Computed values

| Crystal | Symmetry | Method | Result |
|---|---|---|---|
| LiSr₃BiO₆ | C2/c | DFT-HSE06 | calculated bandgap 3.68 eV |
| K₃LiCe₃S₈ | R-3m | r2SCAN+rVV10 shifted to the HSE06 gap | static index of refraction (electronic only) 2.33; optical dielectric constant 5.44; refractive index at a wavelength of 589 nm 2.91; long-wavelength birefringence 0.290; double refraction for 589 nm light 0.767; direct absorption edge (α = 1 μm⁻¹) 2.06 eV |
| Ca₃Ga₂P₄ | Pnnm | DFT-r2SCAN | electron effective mass mn* (density of states) 0.76 m0; effective DOS Nc (T = 300 K) 1.7e+19 cm^-3; energy difference between the first and second conduction bands 0.00 eV; effective hole mass 0.49 m0; density of states effective mass of holes 0.73 m0; effective density of states at the valence band edge at 300 K 1.6e+19 cm^-3 |
| Ba₂AcPaAs₄ | P2/m | r2SCAN+rVV10 | hole mass mh at 14 degrees from [101] 0.29 m0; hole effective mass along b 0.52 m0; hole mass mh at 12 degrees from [10−1] 0.67 m0 |